compound; space group; system; method; result
GaInZnO4; R3m, No. 160; Fe_In center, chemically ordered model, uncharged defect, 5 unpaired e⁻; r²SCAN; "distance from Fe to O (the 3 nearest O) 2.05 Å; stretching force constant between Fe and O (the 3 nearest O) 2.1 eV/Å²; distance from Fe to O (the 4th to 6th nearest O) 2.11 Å; stretching force constant between Fe and O (the 4th to 6th nearest O) 0.8 eV/Å²"
corundum (Al2O3); -; Fe_Al center, uncharged, 5 unpaired e⁻; r²SCAN; "distance from Fe to O (the 3 nearest O) 1.91 Å; stretching force constant between Fe and O (the 3 nearest O) 9.2 eV/Å²; distance from Fe to O (the 4th to 6th nearest O) 2.08 Å; stretching force constant between Fe and O (the 4th to 6th nearest O) 2.5 eV/Å²"
β-Ga2O3; C2/m, No. 12; Fe_Ga center, octahedral Ga site, charge +2, 3 unpaired electrons; HSE06; "distance from Fe to O (the 5th to 6th nearest O) 1.96 Å; stretching force constant between Fe and O (the 5th to 6th nearest O) 3.2 eV/Å²"